Simulation summary

Compound  Case  Functional  Remark  Result
SiO2/Si3N4 stack  Si atom (bonded to 4 N at 1.70 to 1.75 Å; 2.8 Å from the defect's centre; 6.2 Å into the amorphous Si3N4 from the other interface) at interstitial Si (charge +2; 6.8 Å into the amorphous Si3N4 from the interface) in a stack  PBEsol ΔSCF on HSE06 geometries  atoms' shifts narrowly missed their lab check; one small model of the interface; includes a wider rearrangement of the stack; a bond of the stack has broken; the frozen core made Si's shifts 12% too large in test molecules  final-state contribution to the Si 2p core-level shift relative to the mean line inside defect-free amorphous Si3N4 0.01 eV
amorphous Hf0.5Zr0.5O2 on amorphous SiO2  Si atom (bonded to 4 O at 1.60 to 1.65 Å; 3.4 Å from the defect's centre; 2.3 Å into the amorphous SiO2 from the interface) at interstitial H (charge +1; 2.0 Å into the amorphous SiO2 from the interface) in a stack  PBEsol ΔSCF on HSE06 geometries  atoms' shifts narrowly missed their lab check; one small model of the interface; the frozen core made Si's shifts 12% too large in test molecules  screening part of the defect-induced Si 2p core-level shift (same atom, with vs. without the defect) 0.02 eV
monoclinic HfO2(001) on amorphous SiO2  Si atom (bonded to 4 O at 1.62 to 1.66 Å; 2.7 Å from the defect's centre; 4.4 Å into the amorphous SiO2 from the interface) at an O vacancy (charge +2; 6.2 Å into the amorphous SiO2 from the interface) in a stack  PBEsol ΔSCF on HSE06 geometries  atoms' shifts narrowly missed their lab check; one small model of the interface; includes a wider rearrangement of the stack; atoms move off their sites; the frozen core made Si's shifts 12% too large in test molecules  final-state contribution to the Si 2p core-level shift relative to the mean line inside defect-free amorphous SiO2 -0.16 eV